DFT results

a-Si₃N₄ with mixed NH₂/NH termination (restructured, HF uptake of 6.9 molecules nm⁻²), simulation cell with a 1.16 nm² cross-section parallel to the surface
functional: r2SCAN+rVV10
remark: a rebuilt layer, which a real surface needn't reach; from a provisional projection; one patch of a glass that a learned potential made
mean ICOHP of the intact back bonds to N before the modification (lifted surface Si bonded to 2 F of the added atoms): -7.85 eV
mean ICOHP of the intact back bonds to N after the modification (lifted surface Si bonded to 2 F of the added atoms): -8.26 eV

initially unpassivated TiN(100) with chlorine adsorbed to an areal density of 2.8 atoms/nm², simulation cell with a 0.71 nm² cross-section parallel to the surface
functional: r2SCAN+rVV10
remark: from a provisional projection
mean ICOHP of the intact back bonds to N before the modification (surface Ti bonded to 1 Cl of the added atoms): -3.52 eV
mean ICOHP of the intact back bonds to N after the modification (surface Ti bonded to 1 Cl of the added atoms): -3.03 eV

AlN(10-10), with one F on each top Al and one H on each top N, after adsorbing 4.3 HF per nm², simulation cell with a 0.93 nm² cross-section parallel to the surface
functional: r2SCAN+rVV10
remark: a rebuilt layer, which a real surface needn't reach; from a provisional projection
mean ICOHP of the intact back bonds to N before the modification (lifted surface Al bonded to 2 F of the added atoms): -5.49 eV
mean ICOHP of the intact back bonds to N after the modification (lifted surface Al bonded to 2 F of the added atoms): -4.21 eV

(0001) surface of GaN, three quarters of its topmost gallium atoms capped by OH and the remainder by H₂O, after exchanging 2.9 OH per square nanometer for bromine, simulation cell with a 1.05 nm² cross-section parallel to the surface
functional: r2SCAN+rVV10
remark: a rebuilt layer, which a real surface needn't reach; from a provisional projection; the polar slab has an unscreened field; the starting surface has a lower form
mean ICOHP of the intact back bonds to N before the modification (surface Ga bonded to 1 Br of the added atoms): -5.64 eV
mean ICOHP of the intact back bonds to N after the modification (surface Ga bonded to 1 Br of the added atoms): -5.66 eV

cubic TaN(100) + 15.6 F/nm² (adsorbed on the bare surface), simulation cell with a 0.77 nm² cross-section parallel to the surface
functional: r2SCAN+rVV10
remark: a rebuilt layer, which a real surface needn't reach; from a provisional projection; r2SCAN+rVV10's magnetism here may be an artefact; the slab may be too thin; the starting surface has a lower form
mean ICOHP of the intact back bonds to N before the modification (surface Ta bonded to 1 F of the added atoms): -3.91 eV
mean ICOHP of the intact back bonds to N after the modification (surface Ta bonded to 1 F of the added atoms): -3.99 eV